MEAM (force field) run on PtCo2 (space group P-3m1), (0001) in-plane biaxial strain of +2% finished: elastic strain energy = 11.49 meV/atom, mean biaxial stress (tension positive) = 6.837 GPa
PBEsol run on Mo9TiTa2 (space group Immm), cell parameters taken from Hf2TiMo9 finished: density of states within about 0.4 eV of the Fermi energy = 0.561 states/eV per atom
GW (G0W0@r²SCAN) run on ordered W0.5Mo0.5S1.5Se0.5, two-dimensional crystal finished: theoretical minimum vertical band gap = 2.622 eV
PBEsol run on Tl5Ti4Sc (space group P4/mmm) finished: unit-cell parameter a = 3.076 angstrom, length of lattice vector c = 20.77 angstrom, density = 10.63 g cm⁻³, mean nearest-neighbour distance = 2.993 angstrom
LDA run on HfTi5Ga4 (space group P4/m), on the lattice of HfTi5Si4 finished: density of states within about 0.2 eV of the Fermi energy = 1.247 states/eV per atom
HSE06 run on YPd (space group Cmcm) (remark: doubtful: it includes the strain energy of another functional's geometry) finished: formation energy per atom = -1.07 eV/atom; vs measured: YPd (phase not stated): formation enthalpy = -190 kJ/mol (298 K, high temperature calorimetry)
HSEsol run on Y3Zn2Ga (space group P-3m1), +0.8% biaxial strain in the (0001) plane finished: density of states within about 0.2 eV of the Fermi energy = 0.601 states/eV per atom, elastic strain energy = 1.575 meV/atom, mean biaxial stress (tension positive) = 1.313 GPa
r2SCAN run on BiGa2AlN4 (space group Aem2) finished: average volume per atom = 13.1 Å^3/atom
vdW-DF run on IrTi5 (space group P4/mmm) (remark: doubtful: it includes the strain energy of another functional's geometry) finished: formation energy per atom = -0.32 eV/atom
MS2 run on VTiO4 (space group Pmc21), (001) in-plane biaxial strain of +0.75% finished: net magnetic moment μ = 0.17 Bohr magnetons per atom
HLE16 run on HgB2C8N8 (space group P-3m1) (remark: doubtful) finished: m_h* (harmonic average over directions) = 4.346 m0
r2SCAN run on NiRb3O2 (space group P42/mnm), ferromagnetic (001) planes stacked antiferromagnetically (remark: doubtful: the run may have ended in a false, metastable or unconverged electronic or spin state) finished: density of states within about 0.4 eV of the Fermi energy = 0.293 states/eV per atom, largest local magnetic moment (spin contribution) = 0.854 μ_B, ΔE relative to the ferromagnetic (FM) start = 104.0 meV per Ni atom
PBEsol run on Fe4Co8Al3Si (space group Pm-3m) finished: net magnetic moment μ = 1.27 Bohr magnetons per atom
OFR2 run on Cu2Pt2Co (space group P-3m1), [0001] axis strained uniaxially by +2.4% finished: density of states within about 0.2 eV of the Fermi energy = 0.758 states/eV per atom, electron spin polarization in an energy window around E_F = -52.74 %, largest local magnetic moment (spin contribution) = 1.924 μ_B
r2SCAN run on Cr5B3 (space group I4/mcm), at 3 GPa finished: density of states within about 0.4 eV of the Fermi energy = 0.738 states/eV per atom
mBEEF run on Ir3SmB (space group Pm-3m) finished: density of states within about 0.2 eV of the Fermi energy = 1.998 states/eV per atom, electron spin polarization in an energy window around E_F = 75.78 %, largest local magnetic moment (spin contribution) = 5.238 μ_B